Simulation summary

HfSnS4 (P21), (100) surface, 6.2 Å film by HSE06@PBE => computed smallest direct gap 2.452 eV
TaWMoS6 (Cm), sheet, 1 layer by r2SCAN+rVV10 => density of states within about 0.2 eV of the Fermi level 0.284 states/eV per atom
(010) Pb2STe surface (C2/m), thickness t = 11.0 Å by GGA-PBEsol => computed smallest direct gap 0.270 eV
NZr (P63/mmc) by WC => density of states within about 0.2 eV of the Fermi level 0.264 states/eV per atom
SrCaBa2Zr4O12 (I4/mmm) by DFT-LDA (remark: doubtful) => hole mass (harmonic mean over directions) 1.204 m_e
Ti3VAl2C2 (P3m1), Hf substituting for Ti (site 3 of 3), 1 in 12 by GGA-PBEsol => substitution energy 0.4 eV
As3In4P (I-42m), neutral V_As defect (site 2 of 2), relative to the pure elements, supercell of 32 atoms by DFT-LDA (remark: doubtful: it includes the strain energy of another functional's geometry) => defect formation energy 2.8 eV
Ge2S5Sc2, 2D sheet by GGA-PBEsol => ionization energy 5.9 eV
Ge3Sn (P-4m2) by GGA-PBEsol => density of states within about 0.4 eV of the Fermi level 0.068 states/eV per atom
Se3TeTiZr (Pm), Al_Ti defect, 1-in-4 replacement by rev-vdW-DF2 => density of states within about 0.4 eV of the Fermi level 0.302 states/eV per atom
HfO8Ti3 (P2/m) by GGA-PBEsol => lattice constant a 4.639 Å, lattice constant b 3.019 Å, lattice constant c 9.286 Å, β of the conventional cell 90.12 °
BN, film with its surfaces parallel to the (10-10) planes, ~9 Å thick by WC => electron affinity 2.7 eV
Sn2S2SeTe (P3m1), neutral Se vacancy, 24-atom cell by PBE+D3(BJ) => mean outward shift of the defect site's first shell of neighbours 0.012 Å, largest shift of a host atom 0.592 Å
Co2Fe, film with its surfaces parallel to the (001) planes, ~8 Å thick ({0001} of the parent hexagonal lattice), outermost Fe replaced by Ru by GGA-PBEsol => work function 5.2 eV
Br10ClIRb12 (C2/m) by GGA-PBEsol => computed band gap 3.7 eV
orthorhombic tridymite (SiO2) (C2221), (110) surface, 13.1 Å film by GGA-PBEsol => ionization energy 7.0 eV; vs measured: SiO2 (amorphous): ionisation energy 9.4 eV